Computed values

HSE run on Ti4Nb3 intermetallic (P21/m), neutral V_Ti center (site 1 of 4), supercell of 28 atoms finished: density of states within about 0.4 eV of the Fermi energy = 0.978 states/eV per atom
HSE run on La3Pt2Si4 (lanthanum platinum silicide) (C2/m) finished: density of states within about 0.4 eV of the Fermi energy = 0.446 states/eV per atom
GGA-PBEsol run on Sc2Co3Si (scandium cobalt silicide) (P63/mmc) finished: density of states within about 0.4 eV of the Fermi energy = 0.971 states/eV per atom
HSE run on YbRhIn5 intermetallic (P4/mmm), La_Yb center, sublattice concentration 1/4 (remark: doubtful) finished: density of states within about 0.4 eV of the Fermi energy = 0.286 states/eV per atom
v2-sregTM run on Mg3Pd2AuGa3 (P-62m) (remark: doubtful) finished: density of states within about 0.4 eV of the Fermi energy = 0.318 states/eV per atom
WC run on MnCo2Sn (Fm-3m), W substituting for Mn, 1 in 8 finished: density of states within about 0.4 eV of the Fermi energy = 0.450 states/eV per atom, spin polarization near the Fermi level = 32.58 %, total spin magnetic moment of the cell = 38.99 Bohr magnetons, largest local magnetic moment (spin contribution) = 3.300 Bohr magnetons
optPBE-vdW run on BaMgGa intermetallic (P4/nmm), Si_Ga center, sublattice concentration 1/8 finished: density of states within about 0.4 eV of the Fermi energy = 0.705 states/eV per atom
BEEF-vdW run on CuSbSe (P213), Mn_Cu center, dopant: Mn, 25% finished: density of states within about 0.4 eV of the Fermi energy = 0.451 states/eV per atom, spin polarization near the Fermi level = -24.76 %, total spin magnetic moment of the cell = 2.144 Bohr magnetons, largest local magnetic moment (spin contribution) = 2.315 Bohr magnetons